At the DFT-r2SCAN level, Sn₂ZnTm in P4/nmm shows a states at Fermi level with spin-orbit coupling of 0.39 per eV per atom.
According to DFT-r2SCAN, SnIn₉Mg₂ in P4/mmm has a states at Fermi level with spin-orbit coupling of 0.37 per eV per atom.
At the r2SCAN+U+rVV10 level, CrTlBrCl₂ in P4/mmm shows a states at Fermi level with spin-orbit coupling of 0.16 per eV per atom.
According to DFT-r2SCAN, Ni2CuSn in Pmmn has a states at Fermi level with spin-orbit coupling of 0.51 per eV per atom.
At the DFT-r2SCAN level, Au₈Ag₂Ca in C2/m shows a states at Fermi level with spin-orbit coupling of 0.26 per eV per atom.
At the DFT-r2SCAN level, ZnTa₃C₂ in P6₃/mmc shows a states at Fermi level with spin-orbit coupling of 0.39 per eV per atom and a cohesive energy with spin-orbit coupling of 7.06 eV/atom.
According to DFT-r2SCAN, GaAuCuPd in Pmmm has a states at Fermi level with spin-orbit coupling of 0.44 per eV per atom.
At the DFT-r2SCAN level, Pt2MnAl in I4/mmm shows a states at Fermi level with spin-orbit coupling of 0.27 per eV per atom and a cohesive energy with spin-orbit coupling of 5.13 eV/atom.